| crystal | system | theory | remark | result |
|---|---|---|---|---|
| SiO₂(101) (α-cristobalite, 4.9 single silanols/nm²) | band of the bend of OH bonded to Si (mixed with the Si-O stretch of OH bonded to Si; motion of the slab's own bonds; one mode per cell) at the reacting site before the step O-H* + Hf(NEt2)4 → O-Hf(NEt2)3* + HNEt2, 1.6 nm² cell | rev-vdW-DF2 | not checked against measurements | IR intensity per cell with the field normal to the surface 11 km/mol |
| otherwise H-covered Si(110) | band of the bend of SiH bonded to three Si (the higher in wavenumber of 2 such; one mode per cell) beside the reacting site before the step SiH3CH3(g) → SiH2CH3* + H* (at two bonded surface atoms (bare Si and bare Si)), 1.3 nm² cell | DFT-PBEsol | not checked against measurements; rough, from few k-points | infrared intensity per cell, sum of the two in-plane polarizations 480 km/mol |
| a-InGaZnO₄ terminated by OH at an areal density of 6.9 nm⁻² | band of the torsion of OH bonded to Ga (one mode per cell) at the reacting site before the step O-H* + TiCl4 → O-TiCl3* + HCl, 1.2 nm² cell | DFT-PBEsol | not checked against measurements; one small patch, and a learned potential made the glass; rough, from few k-points | infrared intensity per cell, sum of the two in-plane polarizations 120 km/mol |